P42/nmc tetragonal Hf0.5Zr0.5O2 containing 6.25% silicon on the metal sites (epitaxially strained to the (001) plane of the polar phase at -2% biaxial strain, in its own lowest-energy orientation, single Hf15Zr15Si2O64 SQS) was studied in HSE06 on r²SCAN+rVV10 geometries (remark: not checked against measurements; the tetragonal cell is distorted, and is tetragonal only on average), where its highest occupied electronic level measured from that of the polar Pca2_1 film, with energies lined up at the anions equals -0.19 eV and its ΔEC relative to the polar Pca21 film (aligned at the anions) equals 0.01 eV.
tetragonal (P42/nmc) ZrO2 co-doped with Gd on 6.25% and Ti on 3.12% of the cation sites, with compensating vacancies on 1.56% of the O sites (zero external stress, random alloy modelled by one Zr29Gd2TiO63 SQS) was studied in r2SCAN (remark: the same calculation in r2SCAN+rVV10 missed its lab check), where its average low-frequency dielectric constant at constant strain equals 41.2, its smallest principal static relative permittivity, strain-clamped equals 21.4, its median principal value of the static relative permittivity tensor, constant strain equals 47.3 and its highest principal component of the static clamped-strain permittivity equals 54.9.
Within ωB97M-V/SMD//B3LYP-D4 with 12 explicit outer waters, the water-solvated [Ge(H3SiO4)2(OH)2] complex (tetrahedral, singlet, ligand bound by 2 O, protonated at O ×6; ligand, in any protonation state: silicate) is found to have a total charge on the outer waters from IAO population analysis of 0.39 e.
The 99 O atoms in non-crystalline In–Ga–Zn oxide with [In]:[Ga]:[Zn] = 2:1:1 (melt-quench model no. 3, without defects) was studied in LAK on r²SCAN geometries (remark: such values missed their lab check; a learned potential made the glass), where its mean abs(C_Q) of O-17 over all sites equals 3.34 MHz, its average absolute nuclear quadrupole coupling constant (C_Q) of ¹⁷O for the 45 sites with 3-fold metal coordination equals 4.29 MHz and its average absolute nuclear quadrupole coupling constant (C_Q) of ¹⁷O for the 54 sites with 4-fold metal coordination equals 2.55 MHz.
The reaction MoCl5 → MoCl4* + Cl* at a full inhibitor layer of butylphosphonic acid (bound by BuPO3H2 → PC4H10O3* + ½ H2; 5.9 per nm²), less one molecule per cell, on Mo (110), bare (1.54 nm² supercell, gas pressure 10 Pa) was studied in transition-state theory on optB88-vdW//r²SCAN+rVV10 (remark: not checked against measurements; a product has no bond to the surface, and might desorb; an unconfirmed saddle; each molecule is taken to wait as the bound ion; the adsorbed precursor is ionized, so this holds only at about one per cell; the inhibitors move aside, over an unknown barrier; the product can fall back, so it assumes a further step that takes 1 s; the reference layer relaxed to a lower form; with estimated vibrations), where its lg(r_net / s⁻¹) per site, competing pathways excluded, T = 250 °C equals -4.7, its lg(r_net / s⁻¹) per site, competing pathways excluded, T = 400 °C equals -3.9 and its lg(r_net / s⁻¹) per site, competing pathways excluded, T = 550 °C equals -4.2.
Within r²SCAN+rVV10, a freestanding (111)-oriented ZrO2 thin film 5 cation layers thick, cut from the ferroelectric orthorhombic Pca2_1 phase (polar axis: c, adsorbed H2O: 6 per face, cell area: 46 Å²) (remark: not checked against measurements) is found to have a normalised mid-film polar displacement δ/δ_bulk along the bulk displacement direction of 72 %, a magnitude of the in-plane cation–anion polar displacement at the film center of 0.210 Å and a u_cation − u_anion at the slab center, projected on the normal pointing to the positive face of 0.064 Å.
The reaction [CHO2]* + HfCp(NMe2)3 → NMe2* + [CHO2]Hf(C5H5)(NMe2)2* (HfCp(NMe2)3 = (cyclopentadienyl)tris(dimethylamido)hafnium) at a full inhibitor layer of HCOOH (bound by HCOOH → CHO2* + ½ H2; 6.7 per nm²) on bare Cu(111) (1.48 nm² cell, gas at 10 Pa) was studied in transition-state theory on optB88-vdW//r²SCAN+rVV10 (remark: not checked against measurements; a lower path may exist; a surface atom is drawn up, over an unknown barrier; an unconfirmed saddle; with estimated vibrations), where its decadic logarithm of the rate coefficient in s⁻¹ for reaction out of the adsorbed state at 250 °C equals -0.2.
An O atom (bonded to 2 In and 1 Zn at 1.90 to 2.17 Å) in non-crystalline In–Ga–Zn oxide with [In]:[Ga]:[Zn] = 4:2:3 (melt-quench model no. 4, without defects) was studied in r2SCAN (remark: such values missed their lab check; a learned potential made the glass), where its oxygen-17 quadrupolar coupling C_Q equals 6.19 MHz and its quadrupole asymmetry parameter η equals 0.33.
gaseous RuOF⁻ (quintet, anion of: fluorooxoruthenium) was studied in B2GP-PLYP-D3(BJ)//ωB97X-D3(BJ) (remark: the singlet is spin-contaminated, so the true gap may differ much; a ground state's spin is unsure), where its singlet–quintet electronic energy gap, E(singlet) − E(quintet) equals 0.02 eV.
Within LC-ωPBE-D3(BJ)/SMD//B3LYP-D4, Si(SiH3)(OH)2-SiH3 + OH⁻ + N(CH3)4⁺ (aqueous Si–Si cleavage, Si cluster model) (3 additional explicit water molecules, 1 M preassociated etchant, associative pathway) (remark: this method missed its lab check; the change with temperature is unreliable) is found to have a log10 of the Eyring rate constant per bond (s⁻¹) at 80 °C and 1 M preassociated etchant of 4.1.
The reaction Ge-O + H2 → Ge-H + H-O of one molecule with one Ge-O bond in amorphous-phase GeO2 (state: pre-reaction complex, site: one bond selected for low TS energy, length: 1.77 Å, attacked Ge neighbours: 4 O, leaving O neighbours: 2 Ge, bond angle at leaving O: 116°) was studied in r²SCAN+rVV10 (remark: a learned potential made the glass), where its QTAIM charge of the attacked Ge center equals 2.47 e, its Bader charge of the leaving oxygen equals -1.22 e, its Bader effective charge of the attacking H atom from the molecule equals 0.02 e and its Bader charge q(H) of the transferred atom equals -0.01 e.
the reaction Ru(chd)(CO)3* → Ru(cyclo[CH2CHCHCHCHCH])(CO)3* + H* on Ru(0001) precovered with 7.5 NH per nm² (1.59 nm² cell, chd: 1,3-cyclohexadiene) was studied in RPBE//rev-vdW-DF2 (remark: a lower path, on which other bonds change too, may exist; the reactant is unbound in this method, so this means little), where its activation energy from the adsorbed reactant equals 2.28 eV.